First-principles data

α-cristobalite SiO2(101) with 4.9 single silanols per nm², O atom (in C9H17N2O3Ti; bonded to O and C; accepting an H bond from O) of the adsorbed product of the step O-Ti(C5H5)(NMe2)2* + O3 → O-Ti(NMe2)2(C5H5O3)* (earlier: TiCp(NMe2)3 binds at O-H and loses NMe2 as HNMe2), coverage 0.61 per nm² by r2SCAN on r2SCAN+rVV10 geometries (remark: the product may have lower forms) → ground-state partial charge on O from Bader analysis -0.57 e
aqueous oxidation of the Si-Si bond of SiH(OSiH3)2-SiH3 (a cluster model of silicon's native oxide) by ClO⁻, 1 M etchant, +3 explicit H2O, multi-step oxidation by r2SCAN-D4/SMD//B3LYP-D4 (remark: this method missed its lab check; only the oxidant's O transfer was searched, and its Cl transfer may be much faster) → effective activation Gibbs energy at 25 °C (maximum rise above the lowest preceding minimum, reactants included) 35.1 kJ/mol, log10(k_Eyring/s⁻¹) per bond at 25 °C with 1 mol/L etchant 6.6
amorphous GaZnO_x (Ga/Zn = 1/2), O atom (bonded to 3 Ga; 3.09 Å from the defect) at interstitial H (charge -1; as H on metal; nearest metals Zn at 1.6 Å, Zn at 1.7 Å, Ga at 2.7 Å, Zn at 3.0 Å and Ga at 3.5 Å) by LAK on r2SCAN geometries (remark: such values missed their lab check; a learned potential made the glass; usually not the lowest form at this charge; includes a lasting rearrangement of the glass) → nuclear quadrupole coupling constant C_Q of ¹⁷O 5.43 MHz
amorphous In-Ga-Zn-O (In:Ga:Zn = 1:2:1), Ga atom (bonded to 5 O; 3.27 Å from the defect) at an O vacancy holding one H (charge -1; as H on metal; the missing O was bonded to 2 In, 1 Ga and 1 Zn; nearest metals Zn at 1.9 Å, In at 2.3 Å, In at 2.3 Å, Ga at 2.5 Å and In at 3.4 Å) by LAK on r2SCAN geometries (remark: such values missed their lab check; a learned potential made the glass; it may ionize in a larger cell; metals trap two of the electrons, and in HSE06 such forms are almost never as stable as charge +1) → ⁷¹Ga quadrupolar coupling constant C_Q 15.3 MHz
amorphous InZnO_x (In/Zn = 1/5), H atom (of a hydroxyl; nearest O at 0.999 and 1.61 Å; its O has Zn at 1.99 Å (which has 4 O), Zn at 2.04 Å (4 O), Zn at 2.07 Å (5 O)) at interstitial H (charge +1; as a hydroxyl; nearest metals Zn at 2.3 Å, Zn at 2.4 Å, Zn at 2.6 Å, Zn at 2.7 Å and Zn at 2.8 Å) by LAK on r2SCAN geometries (remark: such values missed their lab check, which had only other elements; a learned potential made the glass; includes a lasting rearrangement of the glass) → ²H quadrupole coupling constant C_Q 0.187 MHz, electric-field-gradient (EFG) asymmetry η 0.04
HfZrO₄ (space group No. 4), Rh incorporated on the Zr sublattice, atomically ordered alloy by HSE06 → nearest-neighbour Rh–O distance, charge state -3 2.00 Å, Rh displacement from the ideal lattice site, charge state -3 0.97 Å, nearest-neighbour Rh–O distance, charge state -5 2.05 Å, Rh displacement from the ideal lattice site, charge state -5 1.27 Å
otherwise H-covered Ge(111), reaction Br* + H* → HBr(g) (recombinative desorption) at two neighbouring top atoms (Ge-Br and Sn-H), 1.25 nm² cell by r2SCAN+rVV10 → ZPE contribution to the reaction energy, taken to the separated products -0.05 eV
wurtzite ZnO, Re incorporated on the Zn sublattice, charge +2, spin 3/2, about Cs symmetry, nucleus: Zn with 4 O at 1.90 to 2.15 Å, 3.02 Å from the atom with the most spin by r2SCAN on HSE06 geometries → zinc-67 nuclear quadrupole coupling constant (NQCC) 36.4 MHz, site spin magnetisation (Voronoi-cell integration) 0.011 electrons
Al substituting for Mo at the tetragonal MoSi₂(110)/Ti-terminated TiN(111) coincidence interface, Γ = 1/0.71 atoms/nm², 4:9 interface supercell, twisted by 0.1°, TiN lattice strained 0.9% and 0.6% by RPBE (remark: not checked against measurements; an idealized interface, with no sites tried inside the TiN) → energy change on moving the solute from a substitutional site in bulk MoSi₂ to the most stable segregation site -1.92 eV
wurtzite GaN, P-B pair (P_N–B_Ga), charge +1, spin 1/2, about Cs symmetry, nucleus: B with 3 N at 1.57 to 1.58 Å and 1 P at 2.15 Å, part of the defect, 2.15 Å from the atom with the most spin by PBEsol on HSE06 geometries (remark: this charge is never the stable one) → a_iso(¹¹B) -9.10 MHz, ¹¹B anisotropic hyperfine constant b (A∥ = a + 2b) 3.27 MHz, boron-11 quadrupole coupling constant (QCC) 1.78 MHz, site spin magnetisation (Voronoi-cell integration) 0.045 electrons
bixbyite Y₂O₃, O-Al pair (Oᵢ–Al_Y), ground-state configuration in each charge state by r²SCAN (remark: not checked against measurements) → (2+/0) thermodynamic transition level above the valence band edge 0.16 eV, pressure coefficient of the (+2/0) charge transition level with respect to the valence band edge -11 meV/GPa, ∂(E_CBM − ε(+2/0))/∂P 38 meV/GPa
baddeleyite (ZrO₂), N-N pair (N_O–N_O), charge -1, spin 1/2, on the O site with 4 Zr at a mean 2.21 Å and the O site with 4 Zr at a mean 2.21 Å, about Ci symmetry, nucleus: Zr with 6 O at 2.05 to 2.30 Å and 1 N at 2.18 Å, 2.18 Å from the atom with the most spin, mean of 2 alike by PBEsol on HSE06 geometries (remark: this charge is never the stable one) → ⁹¹Zr quadrupole coupling constant CQ -21.8 MHz, site spin magnetisation (Voronoi-cell integration) 0.012 electrons
diamond-cubic Ge, P-P pair (P_Ge–P_Ge), total magnetization (μB): 1 for q = +1, 0 for q = 0 by DD-r2SCAN (remark: the pair isn't bound at some charges; such values missed their lab check) → full width at half maximum of the emission band at 0 K for electron capture at charge +1 0.10 eV, PL FWHM (0 K, hole capture, initial charge 0) 0.11 eV
clean (0001) surface of ruthenium, band of the in-plane vibration of H bonded to three Ru (mixed with the up-and-down vibration of H bonded to three Ru; the highest in wavenumber of 3 such; one mode per cell) at the reacting site after the step SiH2Cl* → SiH2* + Cl* (earlier: SiH2Cl2 dissociates at its bond to Cl), slab model with a cell area of 1.0 nm² by r2SCAN+rVV10 (remark: such values missed their lab check in r2SCAN+rVV10; two H had left the Si atom beforehand, which the equation doesn't show; the product may have lower forms) → wave number (harmonic) 939 cm-1, harmonic frequency with H replaced by D 665 cm-1
6-fold site of α-AlF₃(011̄2), reaction Al(Me2amd)* + F* + H(Me2amd)(g) → Al(Me2amd)2* + HF(g) (Me2amd = N,N'-dimethylacetamidinate) at a top Al atom (originally bonded to 6 F), in-plane supercell area: 1.92 nm2 by ωB97M-V//r2SCAN+rVV10 (remark: not checked against measurements; a state may be metastable) → ΔE_rxn for the ligand-uptake step 1.58 eV
amorphous In-Ga-Zn oxide (In:Ga:Zn = 2:3:1), O atom (neighbours Ga at 1.86 Å (which has 4 O), Ga at 1.87 Å (4 O), In at 2.20 Å (6 O)), defect-free, quenched sample 6, 1 eV broadening, energy scale calibrated to ZnO's measured peak by LAK with a full core hole on r2SCAN geometries (remark: such values missed their lab check; a learned potential made the glass) → X-ray absorption onset E_onset at the O K edge (0.25 Mb criterion) 532.52 eV, center of gravity of the O K-edge absorption from 528 to 548 eV 538.15 eV, O K-edge absorption peak energy (single peak) 535.3 eV
VN (space group P-6m2), Rh migration by the vacancy mechanism, on N's site, paired with a vacancy of N by optB86b-vdW on r2SCAN geometries (remark: not checked against measurements; may not be converged with the cell's size; the host rearranges differently round the pair and the lone vacancy) → impurity–vacancy binding energy (positive if attractive) 1.39 eV
amorphous Ga2O3, nearest metal to an H on metal at interstitial H (charge -1) by r²SCAN (remark: such values missed their lab check; a learned potential made the glass; some sites aren't minima in HSE06; some sites include a lasting rearrangement of the glass; most sites probably have a lower form) → gallium-71 quadrupolar coupling magnitude C_Q averaged across 33 sites where the atom is gallium 24.6 MHz, lowest gallium-71 quadrupolar coupling magnitude C_Q across 33 sites where the atom is gallium 6.5 MHz, highest gallium-71 quadrupolar coupling magnitude C_Q across 33 sites where the atom is gallium 46.3 MHz, 1σ spread of the ⁷¹Ga NQCC (C_Q, absolute value) across 33 Ga-occupied sites 9.5 MHz, mean abs. C_Q(⁷¹Ga), 18 GaO_3H_1 sites 24.5 MHz, mean abs. C_Q(⁷¹Ga), 12 GaO_4H_1 sites 25.4 MHz
reaction Cu(P(CH3)3)(acac)* → Cu(acac)* + P(CH3)3* on Al-terminated θ-CuAl2(001) precovered with 5.5 C2H5 per nm², 1.83 nm² cell, acac: acetylacetonate by optB88-vdW//rev-vdW-DF2 (remark: the same calculation in rev-vdW-DF2 missed its lab check on clean surfaces' barriers; the surface itself rearranges; an adsorbed state may be short-lived; it may split as it lands; the layer rearranges into a higher form than its reference, and a lower one may exist; a lower path, on which other bonds change too, may exist) → energy barrier for the surface reaction from the adsorbed initial state 0.68 eV
bare InAs(110), etch step Br2(g) → Br (on 1 As) + Br (on 1 In) (Br2 breaking its Br-Br bond), 1.57 nm² cell by r2SCAN+rVV10 → zero-point contribution to the adsorption energy of the reactant 0.01 eV, ΔZPE of reaction, from isolated reactants to product 0.02 eV
the reaction Rh(EtCp)(chd)* → Rh(cyclo[CH2CHCHCHCHCH])(EtCp)* + H* on Rh(211) precovered with 11.2 H per nm², 1.78 nm² cell, chd: 1,3-cyclohexadiene by r2SCAN+rVV10//rev-vdW-DF2 (remark: the same calculation in rev-vdW-DF2 missed its lab check on clean surfaces' barriers; the barrier may be far too high, as the path may not begin at the reactant's lowest pose; only an estimate, as no saddle converged; the slab's lower magnetic state isn't used; further bonds break past the saddle) → energy barrier for the surface reaction from the adsorbed initial state 0.95 eV, apparent activation barrier, referenced to the gas-phase reactant -2.63 eV
B1 MgO, Sc-B pair (Sc_Mg–B_Mg), charge +2, Cs symmetry, local vibrational mode: the highest of 4 by RPBE at r2SCAN's lattice (remark: its lab check passed, but had no case like this) → wave number within the harmonic approximation 1129 cm-1
bare Al(111), ordered monolayer of the phosphonic acid C11H23O3P (R-PO(OH)2 → RPO3H* + ½ H2, R = undec-10-enyl), 4.84 molecules per nm², 1 per cell by rev-vdW-DF2 (remark: not checked against measurements; a thicker slab binds a little more weakly) → ΔE_rxn per molecule (vs uncoated surface + gas, negative if favourable) -3.25 eV, ΔE_rxn per unit area (vs uncoated surface + gas, negative if exothermic) -15.7 eV/nm²
SiH3N(CH3)2 adsorbed on Si-terminated C54-TiSi2(111) precovered with 8.8 Br per nm², 1.36 nm² cell by optB88-vdW//rev-vdW-DF2 (remark: the same calculation in rev-vdW-DF2 missed its lab check on clean surfaces; the surface itself rearranges; an adsorbed state may be short-lived; it may split as it lands; the layer has a lower arrangement that the search missed; may include a further rebuilding of the surface; the layer is metastable) → adsorption energy E_ads (negative = bound) -0.62 eV